First-principles data

PBEsol on HSE06 geometries gives tungsten incorporated on the hafnium sublattice adjacent to the hafnium vacancy (W$_{\mathrm{Hf}}$–V$_{\mathrm{Hf}}$) in monoclinic HfO$_2$ (charge -1, spin 1/2, about C1 symmetry, nucleus: O with 3 Hf at 2.05 to 2.15 Å, 2.57 Å from the atom with the most spin) (remark: this charge is never the stable one) a ¹⁷O A$_{iso}$ of -9.57 MHz, a ¹⁷O anisotropic HFCC A$_{aniso}$ (A∥ = A$_{iso}$ + 2A_aniso) of -18.2 MHz, a ¹⁷O C$_Q$ of -1.56 MHz and a net unpaired spin inside the atomic Voronoi polyhedron of 0.115 electrons.
r2SCAN on HSE06 geometries gives gallium incorporated on the aluminum sublattice adjacent to yttrium incorporated on the aluminum sublattice (Ga$_{\mathrm{Al}}$–Y$_{\mathrm{Al}}$) in α-Al$_2$O$_3$ (space group R-3c) (charge -1, spin 1/2, about C1 symmetry, nucleus: O with 3 Al at 1.82 to 2.01 Å, 2.27 Å from the atom with the most spin) (remark: this charge is never the stable one; in a test radical the isotropic part was over 25% off the all-electron value) a ¹⁷O A$_{iso}$ of -79.6 MHz and a ¹⁷O anisotropic HFCC A$_{aniso}$ (A∥ = A$_{iso}$ + 2A_aniso) of -8.55 MHz.
PBEsol on HSE06 geometries gives aluminum incorporated on the zirconium sublattice adjacent to carbon incorporated on the oxygen sublattice (Al$_{\mathrm{Zr}}$–C$_{\mathrm{O}}$) in monoclinic ZrO$_2$ (space group P2$_1$/c) (charge 0, spin 1/2, on the O site with 3 Zr at a mean 2.09 Å, about C1 symmetry, nucleus: O with 3 Zr at 2.10 to 2.19 Å, 2.76 Å from the atom with the most spin) (remark: this charge is never the stable one) a ¹⁷O A$_{iso}$ of -11.5 MHz, a ¹⁷O anisotropic HFCC A$_{aniso}$ (A∥ = A$_{iso}$ + 2A_aniso) of -5.98 MHz, a ¹⁷O C$_Q$ of 0.34 MHz and a net unpaired spin inside the atomic Voronoi polyhedron of 0.042 electrons.